DFT results

In$_3$Rh$_2$Y$_3$ in P-62m by r2SCAN → real part of the relative permittivity at 633 nm -6.3, imaginary relative permittivity (2nk) at 633 nm 14
Tl2NiCl2F2 in C2/m by r2SCAN+U+rVV10 → formation energy per atom -1.60 eV atom⁻¹